formula & space group & case & method & result \\
\hline
MgLaCu₂ & P6₃/mmc & - & HISS & density of states within about 0.4 eV of the Fermi energy 0.581 states/eV per atom \\
NiPtGe₄ & P2₁2₁2 & m/n superlattice, m = 2, n = 2 & DFT (PBEsol) & V/N 16 Å³/atom \\
ordered Ba₀.₅Sr₀.₅O₂ & P1̄ & m/n superlattice, m = 2, n = 2 & HSE06 hybrid DFT & D_calc 5.131 g/cc; nearest-neighbor distance averaged over all atoms 1.837 Å; cell length a 3.752 Å; unit-cell parameter b 4.221 Å; c-axis lattice parameter 13.09 Å; average distance between Sr and its 8 nearest neighbours 2.603 Å \\
Os₂MnCoSn₈ & P422 & m/n superlattice, m = 1, n = 1 & SevenNet-0 (machine-learned potential) & E_f 0.0 eV/atom \\